| Compound | Space group | System | Functional | Density of electronic states g(E) within roughly 0.4 eV on either side of the Fermi level [states/eV per atom] |
|---|---|---|---|---|
| PdCu₆Zn | P6̄m2 | tin at the zinc position (Sn_Zn), 1 of 6 replaced | HSE06 | 0.242 |